Computed values

Task: estimate the r²SCAN result for Ca2TiGeO6 [I4/m] (remark: doubtful: the cell and its end members may not have kept one structure).
Answer: CaTiO3–CaGeO3 mixing energy (I4/mcm endmembers as reference) -22.79 meV/atom

Q: What does DFT-LDA give for Nb2W2S5Se3 [P1]?
A: The density of states within about 0.4 eV of the Fermi energy is 0.389 states/eV per atom.

Q: What does r²SCAN give for a neutral Pd monovacancy (12-fold site) in palladium tin silicide Pd5SnSi [P4/mmm] (28-site supercell)?
A: The density of states within about 0.4 eV of the Fermi energy is 0.238 states/eV per atom.

Task: estimate the r²SCAN result for a (101) film of strontium yttrium copper oxide Sr2YCu3O6 (~11 Å thick, indexed on the ordered crystal's axes, outermost Cu replaced by Ag).
Answer: work function φ 3.75 eV

Task: estimate the optB88-vdW result for Ag substituting for Pt in Y-Pt-Sn compound Y2Pt2Sn [P4/mbm] (on 1 of 12 sublattice sites).
Answer: density of states within about 0.4 eV of the Fermi energy 0.512 states/eV per atom

Q: What does r2SCAN-L give for a neutral B interstitial in zirconium tantalum niobium nitride Zr2TaNbN4 [P3m1] (32-site supercell)?
A: The density of states within about 0.4 eV of the Fermi energy is 0.309 states/eV per atom.

Task: estimate the HSE result for a (110) slab of cobalt zinc germanide Co2ZnGe [P4/mmm] (film thickness 6.0 Å).
Answer: calculated bandgap 0.00 eV

Q: What does GGA-PBEsol give for a (11-20) slab of Sc2PAs [P6_3/mmc] (film thickness 9.4 Å)?
A: The work function φ is 4.20 eV.